P21/c monoclinic phase of HfO2 with Y dopants at 6.25% of cation sites and charge-neutralizing O vacancies at 1.56% of sites, clamped to the polar phase's (001) plane at -2% biaxial strain, in its own lowest orientation, one quasi-random Hf30Y2O63 cell; r2SCAN+rVV10; average dynamical charge of Y, Born (transverse) 3.95 e; average dynamical charge of Hf, Born (transverse) 5.11 e; average dynamical charge of O, Born (transverse) -2.56 e
P21/c monoclinic phase of ZrO2 with Y dopants at 6.25% of cation sites and charge-neutralizing O vacancies at 1.56% of sites, clamped to the polar phase's (001) plane at 0% biaxial strain, in its own lowest orientation, one quasi-random Zr30Y2O63 cell; r2SCAN+rVV10; average dynamical charge of Y, Born (transverse) 3.93 e; average dynamical charge of Zr, Born (transverse) 5.26 e; average dynamical charge of O, Born (transverse) -2.63 e
monoclinic (P21/c) Hf0.5Zr0.5O2 with Y on 6.25% of the cation sites and compensating vacancies on 1.56% of the O sites, clamped to the polar phase's (111) plane at +3% biaxial strain, in its own lowest orientation, one quasi-random Hf15Zr15Y2O63 cell; r2SCAN+rVV10; average dynamical charge of Y, Born (transverse) 3.92 e; average dynamical charge of Hf, Born (transverse) 5.15 e; average dynamical charge of Zr, Born (transverse) 5.23 e; average dynamical charge of O, Born (transverse) -2.60 e
polar orthorhombic (Pca21) ZrO2 with Y on 6.25% of the cation sites and Ta on 6.25% of the cation sites, stress-free, one quasi-random Zr28Y2Ta2O64 cell; r2SCAN+rVV10; average dynamical charge of Y, Born (transverse) 4.03 e; average dynamical charge of Zr, Born (transverse) 5.38 e; average dynamical charge of Ta, Born (transverse) 6.28 e; average dynamical charge of O, Born (transverse) -2.68 e